[hybrid DFT (HSE06)] Zr-Co-Ni compound Zr4CoNi3 (Pmm2, #25), hafnium dopant on a zirconium site (Hf(Zr)) (next to 4 Co and 3 Ni), 1 out of 16: density of states within about 0.4 eV of the Fermi level = 0.566 states/eV per atom
[DFT (r2SCAN)] V-Mo compound VMo4 (C2/m, #12), (100) face, film thickness 18.9 Å: surface energy = 3.11 J/m2
[hybrid DFT (HSE06)] Ta2W3S9Se (R3m), neutral S vacancy (site 7 of 9), 45-atom cell: density of states within about 0.4 eV of the Fermi level = 0.177 states/eV per atom
[MACE-MPA-0 (machine-learned potential)] platinum palladium arsenide (PtPd8As2) (P-1, #2), neutral palladium vacancy (V(Pd)) (next to 3 As, 8 Pd and 2 Pt), 33-atom supercell, referenced to the pure elements: formation energy = 0.83 eV
[hybrid DFT (HSE06)] Ni5GeS2 (I4/mmm, #139), neutral antisite nickel on the germanium sublattice (Ni(Ge)), periodic cell with 32 atoms (remark: doubtful: the cells may be in different spin or electronic states, so their differences needn't come from the stated change): density of states within about 0.4 eV of the Fermi level = 0.165 states/eV per atom, net spin moment of the cell = 5.982 μB
[mTASK] Al2BP3 (Imm2), (100) surface, 7.2 Å film: ionization energy = 5.78 eV
[hybrid DFT (HSE06)] NbZr2CN2(11-20) surface (P-3m1, #164), film thickness 9.6 Å: work function = 2.82 eV
[DFT (PBEsol)] Be3ZnTe3S (R3m): bulk modulus = 64 GPa
[hybrid DFT (HSE06)] Mn2YGeSi, (100)-oriented slab, approx. thickness 8 Å, Fe instead of the outermost Mn: density of states within about 0.2 eV of the Fermi level = 0.428 states/eV per atom, spin polarisation near the Fermi level = 18.46 %, largest spin moment on one atom = 3.443 μB
[DFT (PBEsol)] thallium hexafluoroantimonate(100) surface (C2/m, #12), film thickness 3.8 Å: ionization energy = 8.84 eV
[r2SCAN+D3(BJ)] ordered AgBr0.5I0.5 (P6_3mc, #186), freestanding sheet, number of layers: 1 (remark: doubtful): electron affinity = 4.23 eV
[vdW-DF] Sc-Mn-Pt compound ScMnPt2 (P4/mmm, #123), neutral manganese vacancy (V(Mn)), periodic cell with 32 atoms: density of states within about 0.4 eV of the Fermi level = 0.486 states/eV per atom, spin polarisation near the Fermi level = -71.68 %, net spin moment of the cell = 27.61 μB, largest spin moment on one atom = 3.948 μB
[DFT (r2SCAN)] Zr-Pd-Al compound ZrPd2Al5 (I4/mmm, #139), (100) face, film thickness 10.2 Å: work function = 4.52 eV
[optB88-vdW] Pd-Au-Cu-Sn compound PdAu2Cu4Sn5 (P3m1, #156), nickel dopant on a copper site (Ni(Cu)) (site 1 of 4), 1 out of 12: density of states within about 0.4 eV of the Fermi level = 0.407 states/eV per atom
[DFT (PBEsol)] CdZn2SSe2 (I-4m2): elastic Debye temperature = 251.4 K
[DFT (r2SCAN)] Sc4SbS3 (P63/mmc), neutral Sc-on-Sb antisite, 48-atom cell, from the pure elements (remark: doubtful): formation energy = 3.24 eV
[hybrid DFT (HSE06)] Ta-V-W compound Ta2VW3 (P4/mmm, #123): calculated band gap = 0.00 eV
[PET-OMat-S (machine-learned potential)] Sc-Ru-In compound ScRuIn (I4mm, #107), (110) face, film thickness 4.7 Å: surface energy = 1.20 J/m2
[BLYP] strontium rhodium cobalt silicide (SrRhCoSi2) (I-4m2, #119), (100) face, film thickness 4.0 Å (remark: doubtful: it includes the strain energy of another functional's geometry): surface energy = 1.16 J/m2
[mTASK] TbTl3 (Pm-3m), Y substituting for Tb, 25% Y (remark: not the ground state): density of states within about 0.4 eV of the Fermi level = 0.620 states/eV per atom, spin polarisation near the Fermi level = -42.78 %, net spin moment of the cell = 18.91 μB, largest spin moment on one atom = 5.984 μB
[optB88-vdW] SnSi3C (R3m, #160), neutral silicon vacancy (V(Si)) (site 1 of 6), periodic cell with 40 atoms: density of states within about 0.4 eV of the Fermi level = 0.168 states/eV per atom
[HSE12s] germanium carbide (P2/m, #10): calculated widest gap near the Fermi level = 0.212 eV, calculated gap between filled and empty levels = 0.212 eV
[DFT (PBEsol)] La-Au-In compound LaAuIn3 (Fmm2, #42): elastic Debye temperature = 208.3 K
[optPBE-vdW] SrNi2Ga2 (Fddd), (001) surface, 9.4 Å film: calculated band gap = 0.00 eV